First-principles data

We ran PBEsol ΔSCF on r2SCAN+rVV10 geometries on a Ti atom (in C6H15O3Ti; bonded to 3 O, and to 2 O of the surface) of the adsorbed product of the step O-Ti(OiPr)3* + H2O → O-Ti(OH)(OiPr)2* + iPrOH (earlier: Ti(OiPr)4 binds at O-H and loses OiPr as iPrOH) on OH-terminated anatase TiO₂(001) (4.7 terminal OH nm⁻²) (coverage 0.78 per nm²) (remark: its lab check passed, but had no case like this; the real surface's full reconstruction is left out; the product may have lower forms; less sure for a transition metal in a compound) and found that its Ti 2p3/2 core-level shift with respect to the substrate line is -0.40 eV. When a Ti atom (bonded to 4 N) of gaseous tetrakis(diethylamido)titanium (Ti(NEt2)4) (isolated molecule) is calculated with PBEsol ΔSCF on r2SCAN+rVV10 geometries (remark: less sure for a transition metal in a compound), the Ti 2p3/2 binding energy shift relative to Ti bonded to 4 Cl in gas-phase TiCl₄ is -4.42 eV. We ran r2SCAN ΔSCF on r2SCAN+rVV10 geometries on a surface Ti atom (bonded to 8 Si, and to O of the adsorbate; level with the adsorbate-free surface's top heavy atom; one of 2 alike) beside intact adsorbed EtCOOH on bare C54-phase TiSi₂(001) (coverage 0.64 per nm²) (remark: its lab check passed, but had no case like this; the thin slab distorts; the surface is metastable, as it has a lower form; a bond of the surface opens) and found that its Ti 2p3/2 core-level shift with respect to the substrate line is 0.55 eV, its initial-state contribution to the Ti 2p3/2 core-level shift relative to the substrate peak is 0.91 eV and its Ti 2p3/2 final-state shift vs. the substrate line is -0.36 eV. We ran r2SCAN ΔSCF on r2SCAN+rVV10 geometries on a surface Ti atom (bonded to 5 N, and to N of the adsorbate; 0.1 Å below the adsorbate-free surface's top heavy atom) beside intact adsorbed trisilylamine on bare (100) face of TiN (coverage 0.86 per nm²) (remark: its lab check passed, but had no case like this; at best metastable, as a reacted form is lower) and found that its Ti 2p3/2 core-level shift with respect to the substrate line is -0.09 eV, its initial-state contribution to the Ti 2p3/2 core-level shift relative to the substrate peak is -0.04 eV and its Ti 2p3/2 final-state shift vs. the substrate line is -0.05 eV. When a Ti atom (bonded to 4 Cl, and to 2 N of the surface) of intact adsorbed TiCl4 on bare (101̄0) face of AlN (coverage 1.08 per nm²) is calculated with PBEsol ΔSCF on r2SCAN+rVV10 geometries (remark: not checked against measurements; partly dissociated, with a bond stretched by over 18%; less sure, as electrons probably drifted into a level that the hole pulls down; less sure for a transition metal in a compound), the Ti 2p3/2 binding energy shift relative to Ti bonded to 4 Cl in gas-phase TiCl₄ is -2.69 eV. We ran RPBE ΔSCF on r2SCAN+rVV10 geometries on a Ti atom (bonded to 4 Cl, and to 2 Mo of the surface) of intact adsorbed TiCl4 on bare Mo(110) (coverage 0.89 per nm²) (remark: not checked against measurements; partly dissociated, with a bond stretched by over 18%; at best metastable, as a reacted form is lower; less sure for a transition metal in a compound) and found that its EB(Ti 2p3/2) + Φ(adsorbate-free surface) − EB(Ti 2p3/2 of Ti bonded to 4 Cl in gas-phase TiCl₄) is -5.99 eV. We ran r2SCAN ΔSCF on r2SCAN+rVV10 geometries on a Ti atom (in C4H12N2Ti; bonded to 2 N, and to 4 Ru of the surface) of the adsorbed product of the step Ti(NMe2)3* → Ti(NMe2)2* + NMe2* (earlier: Ti(NMe2)4 dissociates at its bond to NMe2) on bare Ru(0001) surface (coverage 0.99 per nm²) (remark: not checked against measurements; the product may have lower forms; less sure for a transition metal in a compound) and found that its core-level Ti 2p3/2 binding-energy shift (relative to Ti bonded to 4 N in gaseous Ti(NMe2)4, after adding the adsorbate-free surface's work function) is -1.27 eV, its initial-state part of the Ti 2p3/2 shift (relative to Ti bonded to 4 N in gaseous Ti(NMe2)4, after adding the adsorbate-free surface's work function) is 1.60 eV and its final-state (screening) part of the Ti 2p3/2 shift (relative to Ti bonded to 4 N in gaseous Ti(NMe2)4, after adding the adsorbate-free surface's work function) is -2.87 eV. When a Ti atom (bonded to 4 Cl, and to 3 O of the surface) of intact adsorbed TiCl4 on bare α-Al₂O₃ (0001) substrate (coverage 0.73 per nm²) is calculated with r2SCAN ΔSCF on r2SCAN+rVV10 geometries (remark: not checked against measurements; partly dissociated, with a bond stretched by over 18%; less sure, as electrons probably drifted into a level that the hole pulls down; less sure for a transition metal in a compound), the Ti 2p3/2 binding energy shift relative to Ti bonded to 4 Cl in gas-phase TiCl₄ is -1.49 eV and the final-state contribution to the Ti 2p3/2 core-level shift relative to Ti bonded to 4 Cl in gas-phase TiCl₄ is -1.80 eV. We ran RPBE ΔSCF on r2SCAN+rVV10 geometries on a Ti atom (in Br3Ti; bonded to 3 Br, and to Ru and 2 Al of the surface) of reacted TiBr4 (split into Br3Ti (on Al and Ru) and Br (on Ru)) on bare (110) face of RuAl (coverage 1.00 per nm²) (remark: not checked against measurements; other products may be lower; less sure for a transition metal in a compound) and found that its EB(Ti 2p3/2) + Φ(adsorbate-free surface) − EB(Ti 2p3/2 of Ti bonded to 4 Br in gas-phase TiBr₄) is -4.65 eV. When a Ti atom (bonded to 4 N, and to 2 Ni of the surface) of intact adsorbed Ti(NMe2)4 on bare (110) face of NiAl (coverage 1.08 per nm²) is calculated with RPBE ΔSCF on r2SCAN+rVV10 geometries (remark: not checked against measurements; less sure for a transition metal in a compound), the core-level Ti 2p3/2 binding-energy shift (relative to Ti bonded to 4 N in gaseous Ti(NMe2)4, after adding the adsorbate-free surface's work function) is -0.53 eV. When a Ti atom (in Cl3Ti; bonded to 3 Cl, and to 3 Si and 4 Ni of the surface) of reacted TiCl4 (split into Cl3Ti (on Ni and Si) and Cl (on Si)) on bare NiSi(010), in the setting Pnma, whose b is the shortest axis (coverage 0.89 per nm²) is calculated with RPBE ΔSCF on r2SCAN+rVV10 geometries (remark: not checked against measurements; the thin slab distorts; the surface is metastable, as it has a lower form; other products may be lower; less sure for a transition metal in a compound), the EB(Ti 2p3/2) + Φ(adsorbate-free surface) − EB(Ti 2p3/2 of Ti bonded to 4 Cl in gas-phase TiCl₄) is -5.56 eV.